First-principles data

| Crystal | Symmetry | System | Functional | Result |
|---|---|---|---|---|
| orthorhombic LaLuPt2 | Amm2 | - | DFT-r2SCAN | volume 23.0 Å³ per atom |
| Sr4SSe3 | R-3m | - | DFT-PBEsol | density 4.446 g/cm³; mean distance to the nearest neighbour 3.061 Å; lattice constant a 4.340 Å; lattice constant c 42.56 Å; mean distance from the Sr site to its 6 nearest neighbours 3.070 Å |
| tetragonal ZnSiN2 | I-42d | -1.2% (001) biaxial strain | rSCAN | computed smallest direct gap 4.076 eV |
| tetragonal InB4P4Sb | I-4 | - | DFT-r2SCAN | transverse speed of sound in a polycrystal 4.818 km/s; elastic Debye temperature 640.3 K |
| rhombohedral KAlSbH | R3m | - | vdW-DF3-opt1 | lowest optical phonon at the zone centre (negative if imaginary) 90.06 cm⁻¹ |
| trigonal Ta3RuN4 | P-3m1 | - | DFT-r2SCAN | density of states within about 0.2 eV of the Fermi level 0.551 states/eV per atom |
| GaAl2P2Sb | I-4m2 | - | DFT (LDA) | electron effective mass 0.34 electron masses |
| orthorhombic Cu2SiS2Te | Imm2 | - | DFT-r2SCAN | volume 20.1 Å³ per atom |